{"formula": "BaMgCoGa2", "sg": "P4/mmm", "xc": "GGA-PBEsol", "stiffness matrix element C33 [GPa]": 148.3, "stiffness matrix element C44 [GPa]": 28.76, "VRH Poisson's ratio": 0.220, "longitudinal sound velocity v_l (polycrystalline) [km s⁻¹]": 4.667, "aggregate shear-wave velocity V_S [km s⁻¹]": 2.795, "Debye temperature Θ_D from the average sound velocity [K]": 333.4}
{"formula": "KO", "sg": "Cmce", "xc": "HSE06+BSE", "median photon energy hν for optical transitions [eV]": 8.211}
{"formula": "ordered CuCNSe0.5S0.5", "sg": "Pm, No. 6", "case": "(1+1) SL", "xc": "HSE06", "calculated energy band gap [eV]": 3.3}
{"formula": "ZrSnO4", "sg": "P-4m2, No. 115", "case": "(1+1) SL", "xc": "r²SCAN", "volume [Å³/atom]": 11}